First-principles data

Formula; Case; Method; Remark; Ge-Cl distance at the transition state (a bond that the reaction forms) [Å]; Si-Cl distance at the transition state (a bond that the reaction breaks) [Å]; Si-Ge distance at the transition state (a bond that the reaction breaks) [Å]
Ge(111) with a single hydrogen atom chemisorbed on each first-layer germanium atom; etch step (*Ge)SiCl3 → *GeCl + SiCl2(g) (SiCl2 leaving), supercell cross-section 1.25 nm²; r2SCAN+rVV10; the saddle covers only part of the step; 2.45; 2.34; 2.90